Computed values

* As4Te3 in R-3m, rhombohedral: r²SCAN+D4 density of electronic states g(E) within roughly 0.2 eV on either side of the Fermi level 0.082 states/eV per atom
* TiAl2 in P6422: rev-vdW-DF2 density of electronic states g(E) within roughly 0.2 eV on either side of the Fermi level 1.256 states/eV per atom
* ScSiSe3 in Cmc21, orthorhombic, lattice parameters set to ScGeSe3 values: rev-vdW-DF2 density of electronic states g(E) within roughly 0.2 eV on either side of the Fermi level 0.233 states/eV per atom
* PdO2F in C2221, orthorhombic: DFT-PBEsol density of electronic states g(E) within roughly 0.2 eV on either side of the Fermi level 0.484 states/eV per atom